First-principles data

PBEsol predicts that NdCu2GeP (No. 107) has a density ρ of 7.766 g cm⁻³, a mean distance to the closest neighbouring atom of 2.510 angstrom, a cell parameter a of 4.005 angstrom, a c-axis length of 9.998 angstrom and a Nd-site bond length averaged over the 16 nearest neighbours of 3.141 angstrom.
HSEsol+SOC predicts that Ta2Cr (No. 139) (+1% uniaxial strain parallel to [110]) has a volume per atom of 15.5 Å³/atom.
PBEsol predicts that Mg2CdZn4O7 (No. 160) (-1.5% uniaxial strain parallel to [0001]) has a direction-averaged hole mass m_h (harmonic mean) of 0.537 m0, an energy relative to the unstrained structure of 1.590 meV/atom and a σ (uniaxial, tension positive) of -2.571 GPa.
r2SCAN+D3(BJ) gives VPtSe3Te (No. 8) a density of electronic states g(E) within roughly 0.2 eV on either side of the Fermi level of 0.182 states/eV per atom, a spin polarization around the Fermi energy of 15.06 % and a max. atomic spin moment m_s of 1.361 μ_B.